crystal & case & method & remark & d$_{TS}$(Ru–Si) of the bond formed in the reaction [Å] & d$_{TS}$(O–Si) of the bond formed in the reaction [Å] & Ru–O separation at the saddle point for the bond that breaks [Å] & transition-state distance of the cleaved Si-Si bond [Å] & lower bound on the saddle-point imaginary frequency [cm^-1] \\
\hline
Si(100)-(2×1) with H-Si-Si-H surface dimers (one H per dimer atom) & reaction RuO4 → RuO3* + O* (with further changes of bonds, opening one of the surface's Si-Si bonds, with one of its O inserted into a bond of the surface), slab cell with a surface area of 1.18 nm² & r²SCAN+rVV10 & a structure isn't fully relaxed; an unconfirmed saddle; other bonds change too & 2.43 & 1.62 & 2.90 & 3.13 & 24 \\